Computed values

rhombohedral Tl₂MgSe₂ (space group R-3m) | rev-vdW-DF2 | energy of formation -0.70 eV/atom
tetragonal HgZnSi₂P₄ (space group I-4) | HSE06 | volume 20.1 Å³/atom